DFT results

Crystal & Symmetry & Case & Method & Remark & Ionization energy [eV] \\
\hline
(10-10)-oriented LaPoF surface & P6$_3$/mmc, hexagonal & - & r2SCAN meta-GGA & - & 4.37 \\
PtTeBr2 & P-1 & (001) surface & r2SCAN+rVV10 & - & 6.73 \\
(11-20)-oriented ZnAlAsSe surface & R3m, rhombohedral & - & r2SCAN meta-GGA & - & 5.78 \\
(20-1)-oriented SiSb surface & C2/m, monoclinic & - & r2SCAN+D4 & - & 4.98 \\
(01-11)-oriented Ho$_2$O$_2$S surface & P-3m1, trigonal & - & r2SCAN meta-GGA & 4f levels left out & 5.43 \\
SrZr2O5 & Cmcm & (010) surface & r2SCAN meta-GGA & - & 5.62 \\
(100)-oriented SrLaZnRuO$_6$ surface & P2$_1$, monoclinic & - & r2SCAN meta-GGA & - & 4.43 \\
(100)-oriented Na$_2$CuAs surface & Cmcm, orthorhombic & - & r2SCAN+rVV10 & - & 2.40 \\
(210)-oriented TlBH$_4$ surface & F-43m, cubic & - & r2SCAN meta-GGA & - & 6.49 \\
(100)-oriented CsUNbO$_6$ surface & P2$_1$/c, monoclinic & - & r2SCAN meta-GGA & - & 5.02 \\
In2GeTe & I-42d & (110) surface & r2SCAN+rVV10 & - & 4.81 \\
(1-10)-oriented Bi$_6$OsO$_{12}$ surface & P-1, triclinic & - & r2SCAN meta-GGA & - & 3.92 \\
(110)-oriented LiInSnO$_4$ surface & Imma, orthorhombic & - & r2SCAN meta-GGA & - & 6.37 \\
(0001)-oriented Y$_2$SiCl$_2$ surface & R-3m, rhombohedral & - & r2SCAN+D4 & - & 4.44 \\
(010)-oriented Sr$_2$CaSb$_2$ surface & Ibam, orthorhombic & - & r2SCAN+rVV10 & - & 3.98 \\
MgHgZn2O4 & I-42m & (102) surface & r2SCAN meta-GGA & - & 5.90 \\
MgCd2O3 & Cmc21 & (100) surface & r2SCAN meta-GGA & - & 6.01 \\
(011)-oriented Ca(N$_3$)$_2$ surface & Fddd, orthorhombic & - & r2SCAN meta-GGA & - & 6.62 \\
(20-1)-oriented Ge$_2$SiAs$_3$ surface & C2/m, monoclinic & - & r2SCAN+rVV10 & - & 5.26 \\
(101)-oriented SrZnO$_2$ surface & Pnma, orthorhombic & - & r2SCAN+rVV10 & - & 4.28 \\
AgInGeS4 & I-4 & (100) surface & r2SCAN+rVV10 & - & 6.57 \\
(011)-oriented InVO$_4$-III surface & - & - & r2SCAN meta-GGA & - & 7.91 \\
(100)-oriented LaAuO$_3$ surface & Pbcm, orthorhombic & - & r2SCAN meta-GGA & - & 5.03 \\
(0001)-oriented K$_4$BeAs$_2$ surface & R-3m, rhombohedral & - & r2SCAN meta-GGA & - & 2.47 \\